Computed values

crystal	space group	case	method	remark	result
TlNdSe2	R-3m	-	r²SCAN+rVV10	-	rms displacement along one axis at 298 K (Tl) 0.150 Å; rms displacement along one axis at 298 K (Nd) 0.097 Å; rms displacement along one axis at 298 K (Se) 0.102 Å
FePtSn2Ta2	I-42d, #122	at 300 K	r²SCAN	-	median free path (heat carriers) 77 nm; median speed (heat carriers) 2.4 km/s; median lifetime (heat carriers) 28 ps
Cu2GaLaO7Sr2	Ima2, #46	-	r²SCAN	-	spontaneous polarisation 23.4 μC/cm²; switching barrier upper bound 45.8 meV/atom; polar well depth upper bound 45.8 meV/atom; ideal switching field upper bound 36.3 MV/cm; non-polar reference's energy above the crystal 45.8 meV/atom
CoMnO4	Pmc21, #26	at 600 K	r²SCAN+U+rVV10	-	median speed (heat carriers along the best direction) 4.5 km/s; median lifetime (heat carriers along the best direction) 5.3 ps
Mg4NiO5	C2/m	at 300 K	r²SCAN+U	-	frequency below which heat is carried in 100 nm grains (50%) 192 cm-1; frequency below which heat is carried in 100 nm grains (90%) 414 cm-1
AlMnS4Sc	Imma, #74	at 600 K	r²SCAN	-	lattice thermal conductivity within one 100 nm grain (a) 1.9 W/(m K); lattice thermal conductivity within one 100 nm grain (b) 2.3 W/(m K); lattice thermal conductivity within one 100 nm grain (c) 1.9 W/(m K)
cubic caesium lead chloride	Pm-3m, #221	-	HSE06 + SOC	-	undoped Seebeck coefficient with scattering by density of states (900 K) 170 μV/K
orthorhombic scandium tungstate	-	holes	r²SCAN + SOC	The holes are so heavy that they may hop rather than move in bands, which the calculation assumes	Seebeck coefficient at 900 K (doping 1e+18 per cm³) 841 μV/K; Seebeck coefficient at 900 K (doping 1e+19 per cm³) 642 μV/K; Seebeck coefficient at 900 K (doping 1e+20 per cm³) 444 μV/K; Seebeck coefficient at 900 K (doping 1e+21 per cm³) 248 μV/K
dialuminum trisulfide	Cc, #9	at 600 K	r²SCAN	-	lattice thermal conductivity 5.5 W/(m K); isotopically pure lattice thermal conductivity 5.5 W/(m K); lattice thermal conductivity in 100 nm grains 3.8 W/(m K); lattice thermal diffusivity 3.1 mm²/s; isochoric heat capacity 1.81 MJ/(m³ K); heat capacity weighted anharmonic linewidth percent of frequency 1.8
Al5MgY6	Cmmm, #65	-	r²SCAN	-	highest phonon energy 35 meV
double perovskite Gd2IrMgO6	-	-	PBEsol+U	-	electronic permittivity 7.94; ionic permittivity 12.7; refractive index 2.82; birefringence 0.397; reflectance below the gap 0.227; electronic polarisability 19.3 Å³ per formula unit
monoclinic praseodymium scandium borate	-	-	r²SCAN	-	rms displacement along one axis at 298 K (Pr) 0.083 Å; rms displacement along one axis at 298 K (Sc) 0.070 Å; rms displacement along one axis at 298 K (B) 0.075 Å; rms displacement along one axis at 298 K (O) 0.094 Å